Compound, Symmetry, Case, Method, Remark, Engineering tensile strain at peak stress [%]
zinc sulfide (ZnS), P6₃mc, "B4 structure, tensile axis ∥ [0001], uniaxial stress state", RPBE, not checked against measurements, 11